DFT results

- hafnium nitride (HfN) in Fm-3m, yttrium diffusion via vacancies, on Hf's site, paired with a vacancy of Hf, rich limits set by the pure elements or spontaneous vacancies, ignoring other compounds: RPBE on r2SCAN geometries (remark: the same calculation in r2SCAN missed its lab check; diffusion in real samples may be far faster) Q with thermal equilibrium vacancies (Hf-rich limit) 5.09 eV, Q with thermal equilibrium vacancies (N-rich limit) 4.32 eV
- tantalum nitride (TaN) in P-6m2, osmium diffusion via vacancies, on N's site, paired with a vacancy of N, rich limits set by the pure elements or spontaneous vacancies, ignoring other compounds: optB86b-vdW on r2SCAN geometries (remark: the same calculation in r2SCAN missed its lab check; may not be converged with the cell's size; diffusion in real samples may be far faster) Q with thermal equilibrium vacancies (Ta-rich limit) 3.77 eV, Q with thermal equilibrium vacancies (N-rich limit) 6.44 eV
- IrSi in Pnma, Al migration by the vacancy mechanism, on Si's site, paired with a vacancy of Si, axes b < a < c, rich limits set by the pure elements or spontaneous vacancies, ignoring other compounds: optB86b-vdW on r2SCAN geometries (remark: the same calculation in r2SCAN missed its lab check; diffusion in real samples may be far faster) Q with thermal equilibrium vacancies (Ir-rich limit) 3.19 eV, Q with thermal equilibrium vacancies (Si-rich limit) 4.48 eV
- Ni2Al3 in P-3m1, chromium diffusion via vacancies, on Al's site, paired with a vacancy of Al, rich limits set by the pure elements or spontaneous vacancies, ignoring other compounds: PBEsol on r2SCAN geometries (remark: the same calculation in r2SCAN missed its lab check; an upper bound; diffusion in real samples may be far faster) Q with thermal equilibrium vacancies (Ni-rich limit) 2.67 eV, Q with thermal equilibrium vacancies (Al-rich limit) 3.71 eV